Computed values

We ran SevenNet-0 (machine-learned potential) on TaMo8 (space group #139) (+1% biaxial strain in the (100) plane) and found that its elastic strain energy is 2.166 meV per atom and its half-trace of the in-plane stress tensor (compression negative) is 2.159 GPa. When BaCu3O4 (space group #65) (+0.75% uniaxial strain along [001]) is calculated with MACE-MPA-0 (machine-learned potential), the elastic strain energy is 0.174 meV per atom and the uniaxial stress (tension positive) is 0.478 GPa. When cubic TiAl3 (+1.5% biaxial strain in the (001) plane, other dimensions held) is calculated with MACE-MPA-0 (machine-learned potential), the elastic strain energy is 5.311 meV per atom and the half-trace of the in-plane stress tensor (compression negative) is 3.486 GPa. When Sc2TiNbGe2 (space group #115) (-1.5% biaxial strain in the (001) plane) is calculated with PET-OMAD-S (machine-learned potential), the elastic strain energy is 4.714 meV per atom and the half-trace of the in-plane stress tensor (compression negative) is -2.787 GPa. When ordered Cd0.125Hg0.375Zn0.5Se (space group #156) (+1.6% biaxial strain in the (10-10) plane, other dimensions held) is calculated with Stillinger-Weber (force field), the elastic strain energy is 5.246 meV per atom and the half-trace of the in-plane stress tensor (compression negative) is 2.048 GPa. We ran SevenNet-0 (machine-learned potential) on Cu3AgPb2Te6 (space group #1) (+3% uniaxial strain along [001], other dimensions held) and found that its elastic strain energy is 3.784 meV per atom and its uniaxial stress (tension positive) is 1.251 GPa. We ran DFT-PBEsol on alpha-Fe2O3 (space group #167) (+2.25% shear strain between [11-20] and [0001]) (remark: doubtful) and found that its elastic strain energy is 1.361 meV per atom and its tangential stress is 2.870 GPa. When Si-III (-3% uniaxial strain along [110]) is calculated with TM, the elastic strain energy is 8.442 meV per atom and the uniaxial stress (tension positive) is -4.882 GPa.